Simulation summary

Crystal  Case  Theory  Remark  ¹⁷O NMR quadrupolar coupling parameter C_Q [MHz]
amorphous InGaZnO4  O atom (bonded to 1 In and 2 Ga at 1.81 to 2.09 Å), defect-free, quenched sample 5  HSE06 on r2SCAN geometries  such values missed their lab check; a learned potential made the glass  5.63